Computed values

At the DFT-r2SCAN level, a Pb_Ga center in intermetallic LaPd4Ga (space group Cmmm) (1 of 6 replaced) shows an a of 5.605 angstrom, a unit cell dimension b of 8.828 angstrom, a lattice parameter c of 4.477 angstrom, a mean dopant–neighbour distance over the 8 closest atoms of 2.736 angstrom and a relative change in volume per atom of 1.735 %.
According to rMS-RPBEl, Al5As3Se3 (space group Pmm2) has a heat of formation of -0.66 eV per atom.
At the DFT (LDA) level, an atomically thin sheet of MoSeTe3W (space group Pmn21) (2L) (remark: doubtful) shows a mh* (harmonic average over directions) of 0.585 mₑ.
According to DFT-HSE06, the (100) surface of IrSbS (space group Pca21) (12.1 Å film) has an electron affinity of 4.49 eV.
At the r²SCAN+rVV10 level, Ni2PTe2 (space group P63/mmc) shows a volume of 19.5 A^3/atom.
According to DFT-HSE06, As substituting for Si (8-fold site) in BaPd6Si4 (space group P-6m2) (1 in 12) has a DOS within ~0.4 eV of EF of 0.339 states/eV per atom.
Measurements on bulk Ag2CdGeS4 (orthorhombic, Pna2_1, Pna21) find a band gap of 2.32 eV. According to HSE12, Ag2CdGeS4(100) (space group I-42m) (thickness t = 11.2 Å) has a computed minimum direct band gap of 2.489 eV.
According to SevenNet-0 (machine-learned potential), intermetallic Zr2Ni4ZnAl (space group P-3m1) has a lowest zone-center optical phonon frequency (negative if imaginary) of 83.77 cm-1.